Simulation summary

Crystal & Symmetry & Functional & Result \\
\hline
TcSc2O5 & C2/m, monoclinic & DFT-r2SCAN & maximum on-site magnetic moment 1.69 μB; μ_0M 0.37 T \\
Be11C4N2 & R-3m, rhombohedral & r²SCAN+rVV10 & density ρ 2.41 g/cm3; ΔE vs. competing phases 60 meV per atom; cohesion energy 5.41 eV per atom \\